DFT results

MgGaAs (magnesium gallium arsenide) [#5], (1 0 0) surface plane, slab thickness = 3.7 Å | HSE12s | calculated band gap 0.2 eV
MnGaGe [P4/nmm], In substituting for Ge, 1 in 8 | PBEsol | substitution energy 0.7 eV
Ti₄CuGa₅ intermetallic [#83], (1 1 0) surface plane, slab thickness = 4.4 Å | PET-OMat-S (machine-learned potential) | surface energy 1.8 J/m²
Cs3ClBr2 [P-3m1], neutral Br-on-Cl antisite, 24-atom cell | PBEsol | calculated widest gap near the Fermi level 4.437 eV | calculated gap between filled and empty levels 4.437 eV
Zr2CoGa [P21/m], (010) surface, 5.6 Å film | PBEsol | calculated band gap 0.0 eV
GeSi₁₁ [#146], tin substituting for germanium (SnGe), on 1 of 4 sublattice sites | MACE-MPA-0 (machine-learned potential) | substitution energy 0.5 eV
AuCu5 [P-62m], neutral Cu vacancy (next to 2 Au and 10 Cu), 36-atom cell | r2SCAN+D3(BJ) | density of states within about 0.4 eV of the Fermi level 0.284 states/eV per atom
tantalum diarsenide [#12], zirconium substituting for tantalum (ZrTa), x_Zr = 6.25% | r2SCAN | lattice constant a 9.379 Å | lattice constant b 3.419 Å | lattice constant c 7.833 Å | mean distance from the doped site to its 11 nearest neighbours 2.906 Å | change in volume per atom 0.641 %
Ag₂AlBSe₄ [#82] | MACE-MPA-0 (machine-learned potential) | energy of formation -0.3 eV per atom
Sc₂HfB₆ (scandium hafnium boride) [#191] | PBEsol | density of states within about 0.2 eV of the Fermi level 0.246 states/eV per atom | shear modulus (Hill average) 227.3 GPa | Young's modulus (Hill average) 507.7 GPa | elastic constant C11 558.7 GPa | elastic constant C12 54.91 GPa | elastic constant C13 85.06 GPa
Au₈Ga₃Sn₂ intermetallic [#12], (1 0 0) surface plane, slab thickness = 20.0 Å | HSE06 | calculated band gap 0.0 eV
Sc8C2O [C2/m], neutral C interstitial, 33-atom cell, from the pure elements | PBEsol | defect formation energy -1.9 eV
ordered PbS₀.₇₅Te₀.₂₅ [#8], neutral sulfur monovacancy (VS) (4-fold site), 32-atom host supercell | HSE06 | calculated widest gap near the Fermi level 0.363 eV | calculated gap between filled and empty levels 0.363 eV
In2Sn7 [P-31m], (10-10) surface, 19.7 Å film | BEEF-vdW | work function 4.1 eV
ZrInAl₂ intermetallic [#119], neutral aluminum monovacancy (VAl) (site 1 of 2), 36-atom cell, chemical potentials of the pure elements | PET-OMat-S (machine-learned potential) | defect formation energy 1.8 eV
La2Cu6P3 [P-62m] | HSE06 (remark: doubtful: it includes the strain energy of another functional's geometry) | energy of formation -0.7 eV per atom